Calculated properties

BeTe in F-43m (biaxially strained by +0.8% in the (111) plane) was studied in DFT-HSE06, where its conduction-band effective mass equals 0.35 m₀.

In the lab, Ga2Te3 (α, cubic, F-43m) shows an electron mass of 0.39 m_e. Ga2Te3 in I41md was studied in DFT-r2SCAN, where its conduction-band effective mass equals 0.38 m₀.

Within HSE06+D3, C5FeO5 in C2/c is found to have a conduction-band effective mass of 3.52 m₀.

Within DFT-PBEsol, RbAlSbH in P63mc (remark: doubtful) is found to have a conduction-band effective mass of 0.37 m₀.

C4H8N2O3 in P21 (pressurized to 3 GPa) was studied in vdW-DF3-opt1, where its conduction-band effective mass equals 2.70 m₀.

Sr2AsBr in R-3m was studied in DFT (LDA), where its conduction-band effective mass equals 0.21 m₀.

CO2 in P42/mnm (at 2 GPa) was studied in DFT-r2SCAN, where its conduction-band effective mass equals 0.70 m₀.

calcite-type CdCO3 was studied in vdW-DF2, where its conduction-band effective mass equals 0.52 m₀.

Within DFT-r2SCAN, Li2ZnBr2I2 in P1 (uniaxial [010] strain of +2%, laterally clamped) is found to have a conduction-band effective mass of 0.42 m₀.

Within vdW-DF2, CsRb2ReO4 in P-421m (remark: doubtful) is found to have a conduction-band effective mass of 3.00 m₀.

Within DFT (LDA), C6H4BCl3N2Se in C2/m (pressurized to 6 GPa) is found to have a conduction-band effective mass of 2.53 m₀.

Within DFT-r2SCAN, Mg4SnSiO8 in P3m1 is found to have a conduction-band effective mass of 0.45 m₀.

Within DFT-r2SCAN, PdPbF6 in R-3m is found to have a conduction-band effective mass of 0.71 m₀.

LuCuO2 in P63/mmc was studied in DFT-r2SCAN, where its conduction-band effective mass equals 0.67 m₀.

Ba2La2Cu2Se3S3 in Pm (+3% biaxial strain in the (001) plane) was studied in DFT-r2SCAN, where its conduction-band effective mass equals 0.62 m₀.

Within DFT-PBEsol, Mg2Hg3Zn2S7 in R3m is found to have a conduction-band effective mass of 0.10 m₀.

Within DFT-r2SCAN, SrBr2 in R-3m is found to have a conduction-band effective mass of 0.35 m₀.

Within TASK, Cs2SnF6 in Fm-3m is found to have a conduction-band effective mass of 1.19 m₀.

Within DFT (LDA), Cs2InCl5 in P4/mmm (uniaxially strained by -1% along [100]) (remark: doubtful: the pseudopotential, basis or grid may have caused an error) is found to have a conduction-band effective mass of 1.01 m₀.

Within r²SCAN+D3(BJ), CaPS3 in R-3 is found to have a conduction-band effective mass of 0.92 m₀.

Within DFT-PBEsol, BaMn2F6 in P-31m is found to have a conduction-band effective mass of 0.53 m₀.

Within rMS-RPBEl, ScSb3S3Te3 in Pm (remark: doubtful) is found to have a conduction-band effective mass of 0.47 m₀.

Experimentally, unstrained GaN (zincblende, F-43m) has an electron mass of 0.15 m_e (band edge). Within GLLB-SC, zinc blende GaN in F-43m (uniaxially strained by +0.8% along [110]) is found to have a conduction-band effective mass of 0.18 m₀.

Within DFT-r2SCAN, AuAsSe4 in C2/c is found to have a conduction-band effective mass of 0.72 m₀.